{"compound": "the aqueous oxidation of the Si-H bond of SiH2(GeH3)-H (a cluster model of SiGe) by H2O2", "system": "3 further explicit waters, etchant at 1 mol/L, multistep oxidation", "method": "ωB97M-V/C-PCM//B3LYP-D4", "remark": "this method missed its lab check; the change with temperature is unreliable", "log10 of the Eyring rate per bond in s⁻¹ (80 °C, 1 mol/L of etchant)": -9.0}
{"compound": "dissociative electron attachment to gas-phase Co(CO)(NO) producing Co(CO)⁻ and NO", "method": "r2SCAN-D4//ωB97X-D3(BJ)", "remark": "not checked against measurements", "thermochemical threshold energy at 0 K [eV]": 1.60}
{"compound": "a-Al2O3 on SnO(001)", "system": "Al atom (bonded to 4 O at 1.85 to 1.98 Å and 1 Sn at 2.66 Å; 0.6 Å into the amorphous Al2O3 from the interface) in a stack", "method": "HSE06 ΔSCF on HSE06+D3(BJ) geometries", "remark": "atoms' shifts narrowly missed their lab check; one small model of the interface; the frozen core made Al's shifts 12% off in test molecules", "core-level Al 2p binding-energy shift (relative to the mean line inside the amorphous Al2O3) [eV]": 0.11}
{"compound": "HfO2/SiO2 on strained Si0.75Ge0.25(001) with the in-plane lattice constant of Si", "system": "model's only Si atom bonded to two Ge, one H and one O in the Si0.75Ge0.25 in a stack", "method": "PBEsol on HSE06 geometries", "remark": "atoms' shifts narrowly missed their lab check; one small model of the interface; the alloy is an ordered stand-in; the frozen core made Si's shifts 12% too large in test molecules", "initial-state Si 2p binding-energy shift (relative to the mean line inside the Si0.75Ge0.25) [eV]": 0.40}
{"compound": "the Ta adatom on Si-terminated CuAl2-type Ta2Si(211)", "system": "ideal cut", "method": "PBEsol", "remark": "the same calculation in r2SCAN missed its lab check on pure metals' adatoms; its lowest form is Ta on Si's site plus Si adatom; another, rearranged cut of this plane is lower; this ideal face wouldn't be stable in equilibrium", "migration barrier (along [-111]) [eV]": 1.37, "activation energy of diffusion, formation plus migration (along [-111], stoichiometric crystal at 300 °C) [eV]": 2.38, "migration barrier counted from the lowest metastable state on its path (along [-111]) [eV]": 0.49, "saddle-point energy relative to the unreconstructed defect (along [-111]) [eV]": 0.97, "migration barrier (across [-111]) [eV]": 2.37, "activation energy of diffusion, formation plus migration (across [-111], stoichiometric crystal at 300 °C) [eV]": 3.38}
{"compound": "palladium silicide Pd2Si", "space_group": "P-62m", "system": "Pd interstitial (Pd_{i})", "method": "r2SCAN + transition-state theory with r2SCAN vibrations", "remark": "this method missed its lab check on diffusion in compounds; the vibrations may not be converged with the k-points; the crystal distorts easily, so it may depend on the cell; may be far off, as the crystal is nearly unstable; an unusually small prefactor, for which the harmonic approximation is untested", "log10 of the defect's own diffusion coefficient in cm²/s at 300 °C (along c)": -14.0}
{"compound": "Zn segregant at the coincidence interface between Rh(111) and β-Si3N4(0001)", "system": "solute coverage 1 atom per 1.56 nm², 25:3 coincidence cell, 30° rotation, Si3N4 strained 2% and 2%", "method": "RPBE", "remark": "the same calculation in r2SCAN missed its lab check; an idealized interface, with no sites tried inside the Si3N4; includes a transfer of charge that parted faces wouldn't have", "Rice-Wang change in the work of separation per solute atom (negative if embrittling) (solute on the Si3N4 fracture surface) [eV]": 0.77}
{"compound": "aqueous conversion of [Ti(SO4)(H2O)5]²⁺ (pentagonal bipyramidal, singlet, ligand bound by 2 sulfuryl O) to [Ti(HSO4)(OH)(H2O)5]²⁺ (pentagonal bipyramidal, singlet, ligand bound by 1 sulfuryl O, protonated at sulfuryl O)", "system": "balanced by liquid water; ligand, in any protonation state: sulfate", "method": "PBE0-D3(BJ)/SMD//B3LYP-D4 with no outer waters", "remark": "not checked against measurements", "standard Gibbs energy change at 25 °C [kJ/mol]": 23.9}
{"compound": "MoF2* + H* -> MoF* + HF* on Mo (110)", "method": "rev-vdW-DF2", "remark": "a lower path, on which other bonds change too, may exist", "Mo-F distance in the transition state (breaking bond) [Å]": 3.37, "F-H distance in the transition state (forming bond) [Å]": 0.97, "magnitude of the transition state's imaginary frequency (rigid slab) [cm-1]": 64, "net Bader charge on the adsorbate in the transition state [e]": -0.52, "zero-point correction to the forward barrier [eV]": 0.03}
{"compound": "Cl⁻ binding to [In(H2O)6]³⁺ in water to give [InCl(H2O)5]²⁺ and H2O", "method": "r2SCAN-D4/SMD//B3LYP-D4 with 12 explicit outer waters", "remark": "the same calculation in ωB97M-V/SMD missed its lab check; the method's mean absolute error on like measurements is 1.9 log units", "log10 of the binding constant at 25 °C": 1.1}
{"compound": "N-transfer step from adsorbed NH2N to the Cu(111) surface, NH2N* → NH2* + N*", "method": "harmonic transition-state theory on rev-vdW-DF2", "remark": "this method missed its lab check on barriers", "log10 of the forward rate constant in s⁻¹ (200 °C)": -0.5, "log10 of the forward rate constant in s⁻¹ (300 °C)": 1.8, "log10 of the forward rate constant in s⁻¹ (400 °C)": 3.4, "log10 of the backward rate constant in s⁻¹ (300 °C, per site at unit coverages)": 2.7}
{"compound": "clean (110) surface of NiAl", "system": "surface Al atom (bonded to 6 Ni and 3 Al, and to F and S of the adsorbate; 0.1 Å above the adsorbate-free surface's top heavy atom) beside reacted SF4 (split into S (on Al and Ni), 2 × F (on Al and Ni) and 2 × F (on Al)), adsorbate coverage of 1.08 per nm²", "method": "PBEsol ΔSCF on r2SCAN+rVV10 geometries", "remark": "its lab check passed, but had no case like this; other products may be lower", "core-level Al 2p3/2 binding-energy shift (relative to the substrate's own line) [eV]": 0.81}
{"compound": "diamond cubic Si", "space_group": "Fd-3m", "system": "Sc on Si's site, in its lowest form at each charge", "method": "r2SCAN", "lowest principal value of the elastic dipole (positive if it expands the crystal) (charge 0) [eV]": 7.0, "middle principal value of the elastic dipole (positive if it expands the crystal) (charge 0) [eV]": 8.2, "highest principal value of the elastic dipole (positive if it expands the crystal) (charge 0) [eV]": 8.2}
{"compound": "α-Al2O3", "space_group": "R-3c", "system": "H interstitial (H_{i}), μ_tot(q = +1) = 0 μB, μ_tot(q = 0) = 1 μB", "method": "HISS", "remark": "one charge is never the lowest (negative U); from an extrapolated curve; such values missed their lab check", "relaxation energy (charge 0, from the geometry of charge +1) [eV]": 4.66}
{"compound": "bare TiN(100)", "system": "F atom (bonded to Ti of the surface; one of 2 alike) of reacted F2 (split into 2 × F (on Ti)), coverage 0.86 per nm²", "method": "r2SCAN on r2SCAN+rVV10 geometries", "remark": "other products may be lower", "Bader charge of F (ground state) [e]": -0.67, "Bader charge of F (with the core hole, counting its charge) [e]": 0.00, "adsorbate's gain of Bader electrons with the core hole (which overstates the charge transfer)": 0.36}
{"compound": "gallium oxide Ga2O3", "space_group": "C2/m", "system": "β-Ga2O3 structure, b < c < a, β = 104°, uniaxial tensile stress along [10-1]", "method": "r2SCAN", "remark": "not checked against measurements; approximate; only a few wavevectors were tested", "true stress at the first instability (an elastic one) [GPa]": 15.4, "engineering tensile strain at the first instability [%]": 9.9}
{"compound": "the Mo-terminated A15 Mo3Al(001) / 8.2 O atoms per nm² / AlMo2-terminated A15 Mo3Al(001) junction", "system": "listed from the bottom up, close-packed rows parallel", "method": "LAK + Landauer transport", "remark": "the same calculation in r2SCAN missed its lab check on sharp joins of pure metals; an idealized interface; a lower structure may exist", "specific resistance [fΩ m²]": 2.88, "mean electron reflection probability [%]": 62.6, "Landauer conductance per area [×10¹⁵ S/m²]": 0.2174}
{"compound": "intermediate of the gas-phase ligand exchange Rh(Me-amd)(CO)2 + AlH3 → RhH(CO)2 + AlH2(Me-amd)", "system": "singlet, with both the old and the new bonds; Me-amd: N,N'-dimethylacetamidinate", "method": "ωB97X-D3(BJ)", "Al-N distance (bond that the reaction forms) [Å]": 1.90, "Al-N Mayer bond order (bond that the reaction forms)": 0.77}
{"compound": "tungstenite (WS2)", "space_group": "P63/mmc", "system": "complex formed by a Cl dopant on a S site and the S vacancy (Cl_{S}–V_{S}), 2H polytype, at the measured lattice, charge +1, atom: W with 4 S at 2.39 Å and 1 Cl at 2.43 Å, 2.4 Å from the defect", "method": "r2SCAN ΔSCF", "remark": "such values missed their lab check, which had only other elements", "core-level W 4f binding-energy shift (relative to the perfect crystal) [eV]": 0.61, "initial-state part of the W 4f shift (relative to the perfect crystal) [eV]": 0.72, "final-state (screening) part of the W 4f shift (relative to the perfect crystal) [eV]": -0.11}
{"compound": "freestanding ZrO2 membrane with (100) faces and 6 cation layers, derived from the monoclinic P21/c polymorph", "system": "28 Å² surface cell, 1 O swapped for NH on each of the top and bottom faces", "method": "r2SCAN+rVV10", "remark": "not checked against measurements", "mean cation Bader charge in cation layer 1 (counted from the surface, mean of both faces) [e]": 2.53, "mean cation Bader charge in cation layer 2 (counted from the surface, mean of both faces) [e]": 2.62, "mean cation Bader charge in cation layer 3 (counted from the surface, mean of both faces) [e]": 2.67}
{"compound": "amorphous InGaZnO4 of low density (4.75 g/cm³)", "system": "O atom (bonded to 1 In, 1 Ga and 1 Zn at 1.85 to 2.16 Å), defect-free, quenched sample 2", "method": "r2SCAN", "remark": "such values missed their lab check; a learned potential made the glass", "quadrupole coupling C_Q of ¹⁷O [MHz]": 4.93, "field-gradient asymmetry η": 0.33}
{"compound": "free-standing (100) slab of tetragonal (P42/nmc) Hf0.5Zr0.5O2 with 8 cation layers", "system": "Miller indices referred to a 3.6 × 3.6 × 5.2 Å cell, alternating Hf and Zr planes, 1 H2O adsorbed per 37 Å² cell on each surface", "method": "r2SCAN on r2SCAN+rVV10 geometries", "remark": "not checked against measurements", "energy of the crystal that it was cut from relative to the bulk monoclinic (P21/c) phase [meV per cation]": 113.7}
{"compound": "aqueous cleavage of the Si-Cl bond of Si(OSiH3)(OH)2-Cl (a cluster model of SiO2 with leftover Cl) by F⁻", "system": "with 3 extra explicit water molecules and 1 M etchant, via an associative route", "method": "PBE0-D3(BJ)/SMD//B3LYP-D4", "remark": "this method missed its lab check", "Gibbs energy of the reactant complex relative to the separated reactants (25 °C) [kJ/mol]": 2.0, "Gibbs energy of the first transition state relative to the separated reactants (Si-F forms, 25 °C) [kJ/mol]": 30.6, "Gibbs energy of the intermediate relative to the separated reactants (adduct, 25 °C) [kJ/mol]": -1.8, "Gibbs energy of the second transition state relative to the separated reactants (Si-Cl breaks, 25 °C) [kJ/mol]": -0.4, "Gibbs energy of the product complex relative to the separated reactants (25 °C) [kJ/mol]": -67.3}
{"compound": "tetragonal GeO2", "system": "complex formed by a Si dopant on a Ge site and the O vacancy (Si_{Ge}–V_{O}), charge 0, atom: Si with 5 O at 1.67 to 1.76 Å, part of the defect", "method": "r2SCAN ΔSCF", "remark": "such values missed their lab check; the frozen core may make Si's shifts 10 to 20% too large", "core-level Si 2p binding-energy shift (relative to Si on Ge's site at charge 0) [eV]": 0.03, "initial-state part of the Si 2p shift (relative to Si on Ge's site at charge 0) [eV]": 0.04, "final-state (screening) part of the Si 2p shift (relative to Si on Ge's site at charge 0) [eV]": -0.01}